amorphous Al2O3/amorphous In3GaZn2O8 heterostructure, W on In's site with added H (charge +4; 7.1 Å into the amorphous In3GaZn2O8 from the interface; nearest its centre are O at 0.9 Å, W at 1.5 Å and H at 1.5 Å) in a stack / PBEsol on HSE06 geometries (remark: atoms' shifts narrowly missed their lab check; one small model of the interface; includes a wider rearrangement of the stack) / defect-induced initial-state In 3d CLS of a single atom at 3.5 Å from the centre of the defect: 0.87 eV / defect-induced initial-state Zn 2p CLS of a single atom at 3.9 Å from the centre of the defect: 0.98 eV / defect-induced initial-state O 1s CLS of a single atom at 4.0 Å from the centre of the defect: 0.80 eV / defect-induced initial-state In 3d CLS of a single atom at 4.0 Å from the centre of the defect: 1.12 eV / defect-induced initial-state O 1s CLS of a single atom at 4.6 Å from the centre of the defect: 1.16 eV